compound; symmetry; method; density of states within about 0.2 eV of the Fermi level [states/eV per atom]; mean Fermi velocity [10⁵ m/s]; shear modulus (Hill average) [GPa]; Young's modulus (Hill average) [GPa]; elastic constant C11 [GPa]; elastic constant C12 [GPa]
B2 TiRu; Pm-3m; DFT-PBEsol; 0.263; 6.899; 117.4; 302.0; 452.8; 126.6